DFT results

[r2SCAN, against HSE06's band edges] moganite (silicon(IV) oxide), germanium-for-oxygen substitution: donor transition level below the conduction band minimum = 4.27 eV, acceptor ionization energy ΔE_A from the valence band edge = 5.47 eV, deepest defect energy level (above the VBM or below the CBM, whichever is closer) = 3.50 eV, peak emission energy E_em of the defect = 2.77 eV, classical carrier capture barrier ΔE_b = 1.27 eV
[r2SCAN, against HSE06's band edges] BaV8O21 (P-1, #2), titanium-for-vanadium substitution: donor transition level below the conduction band minimum = 1.16 eV, acceptor ionization energy ΔE_A from the valence band edge = 1.26 eV, deepest defect energy level (above the VBM or below the CBM, whichever is closer) = 1.16 eV, peak emission energy E_em of the defect = 0.65 eV, classical carrier capture barrier ΔE_b = 0.11 eV
[r2SCAN, against HSE06's band edges] ordered Hf0.5Ti0.5O2 (P21212, #18), interstitial lithium: donor transition level below the conduction band minimum = 0.54 eV, deepest defect energy level (above the VBM or below the CBM, whichever is closer) = 0.54 eV
[r2SCAN, against HSE06's band edges] sinoite (disilicon dinitride oxide), antisite oxygen on the nitrogen sublattice: donor transition level below the conduction band minimum = 2.02 eV, acceptor ionization energy ΔE_A from the valence band edge = 4.59 eV, deepest defect energy level (above the VBM or below the CBM, whichever is closer) = 2.02 eV